hexagonal GeSb2Te4 (R-3m), temperature: 600, bands: hse06
functional: Boltzmann transport with scattering in proportion to the density of states (r2SCAN's bands fitted to HSE06's, with spin-orbit coupling)
thermopower of the undoped material at 600 K with DOS-proportional scattering: 71 uV/K

HfTeS (P2/m), temperature: 600
functional: scattering in proportion to the density of states in r2SCAN with spin-orbit coupling
thermopower of the undoped material at 600 K with DOS-proportional scattering: 100 uV/K

bismuth cadmium telluride (Bi$_2$CdTe$_4$) (R$\bar{3}$m), temperature: 600, bands: hse06
functional: Boltzmann transport with scattering in proportion to the density of states (r2SCAN's bands fitted to HSE06's, with spin-orbit coupling)
thermopower of the undoped material at 600 K with DOS-proportional scattering: -158 uV/K

TiS2 (Cmce), temperature: 600, bands: hse06
functional: Boltzmann transport with scattering in proportion to the density of states (r2SCAN's bands fitted to HSE06's, with spin-orbit coupling)
thermopower of the undoped material at 600 K with DOS-proportional scattering: 360 uV/K